DFT results

When Pt₅Cu₃ (space group P4/mmm) is calculated with EAM (force field), the lowest zone-centre optic mode frequency (negative when imaginary) is 45.94 cm-1. When Pt₂Zn₄InSi (space group P-6m2) is calculated with PET-OMAD-S (machine-learned potential), the shear modulus (VRH average) is 25.21 GPa, the Hill-averaged Young's modulus is 70.94 GPa, the elastic tensor component C11 is 190.3 GPa, the elastic tensor component C12 is 157.2 GPa, the elastic tensor component C13 is 57.59 GPa and the elastic tensor component C33 is 224.2 GPa. When TaMnSe₅ (space group P2₁/m) (+0.75% [010] uniaxial strain) is calculated with rVV10 (remark: not the ground state), the distance from Se to its farthest first-shell neighbor is 2.811 Å and the mean transverse normal strain is -0.173 %. When V₃Ru₂ (space group P4/mmm) is calculated with WC (remark: doubtful: it includes the strain energy of another functional's geometry), the formation energy per atom is -0.3 eV atom⁻¹. We ran r2SCAN on Cs₂FeF₅ (space group P4/mmm) and found that its largest atomic spin magnetic moment is 4.225 Bohr magnetons. We ran MACE-MPA-0 (machine-learned potential) on KPdF₆ (space group R-3m) (-3.6% [1-100] uniaxial strain) and found that its E_strain is 0.535 meV/atom and its stress along the uniaxial loading direction (positive for tension) is -0.356 GPa. When Co3Al2 (space group R-3m) (-1.6% uniaxial strain along [0001]) is calculated with MACE-MPA-0 (machine-learned potential), the volume is 13 Å^3/atom. When SrAgAl (space group P-62m) is calculated with r2SCAN, the density ρ is 4.947 g/cm³, the mean distance to the closest neighbouring atom is 2.980 Å, the lattice parameter along the a axis is 7.611 Å, the cell length c is 4.466 Å and the mean distance d_avg of the 12 nearest atoms from the Al site is 3.229 Å. We ran HSEsol on Ge2SnSSe2 (space group C2) (C2 order with 50% unlike pairs) and found that its calculated electronic band gap is 0.3 eV. When KAcFeH₆ (space group P3m1) is calculated with HSE06, the calculated electronic band gap is 3.4 eV. We ran mBEEF on Mg₃NbIr₄ (space group P4/mmm) and found that its density of states within about 0.4 eV of the Fermi energy is 0.262 states/eV per atom. When CaH₄O₂Br₂ (space group C2/m) is calculated with PBEsol, the formation energy per atom is -1.5 eV atom⁻¹. When GaAl₂As₃ (space group P3m1) is calculated with PBEsol, the volume is 23 Å^3/atom. When SnPt₂SSe₅ (space group Cm) is calculated with HSE06+D3(BJ), the calculated lowest direct bandgap is 1.434 eV. We ran LAK on γ-GeTe (space group Pnma) (at 1 GPa) and found that its density of states within about 0.4 eV of the Fermi energy is 0.171 states/eV per atom. We ran GLLB-SC on AgHF₂ (space group P6₃/mmc) (remark: doubtful: the differences between the cells may be largely numerical noise or rounding) and found that its electron effective mass m* is 0.67 m0.